{"compound": "TlTmTe2", "space_group": "R-3m, No. 166", "method": "r2SCAN+rVV10", "formation energy E_f of the most favorable swap defect between two different elements [eV]": 2.20}
{"compound": "SrCa2O3(10-12)", "space_group": "P-3m1, No. 164", "method": "r²SCAN", "E_surf [J m⁻²]": 0.69}
{"compound": "La3SiCl3(110)", "space_group": "I4132, No. 214", "method": "r²SCAN", "r2SCAN E_ads(CH4, molecular) [eV]": -0.25}
{"compound": "Y2NiGa", "space_group": "P21/m, No. 11", "system": "V_Ga (q = 0) defect", "method": "r2SCAN+rVV10", "change in net magnetic moment per vacancy [Bohr magnetons]": 0.00}